DFT results

1. CoAgAl (No. 156), Pb substituting for Ag (PbAg), 1 in 9: PBEsol lattice constant a 2.791 Å, lattice constant c 6.347 Å, mean distance from the doped site to its 12 nearest neighbours 2.914 Å, change in volume per atom 3.109 %
2. ordered Hf₀.₅Zr₀.₅O₂ (No. 7): PBE lattice constant a 5.105 Å, lattice constant b 5.075 Å, lattice constant c 5.295 Å